Computed values

Q: What does r2SCAN give for a Ga atom (bonded to 5 O; 3.89 Å from the defect) at interstitial H (charge -1; as H on metal; nearest metals Ga at 1.7 Å, In at 2.3 Å, Ga at 2.5 Å, Ga at 2.6 Å and Zn at 3.1 Å) in melt-quenched amorphous InGaZnO4 (quench rate 270 K/ps) (remark: not checked against measurements; a learned potential made the glass; usually not the lowest form at this charge; without the cell's charged background, about 0.2 eV higher per unit of positive charge; with the core hole its sign may differ)?
A: The initial-state Ga 1s binding-energy shift (relative to its element's mean in the defect-free film) is -0.23 eV and the initial-state Ga 1s binding-energy shift (relative to the same atom without the defect) is -0.10 eV.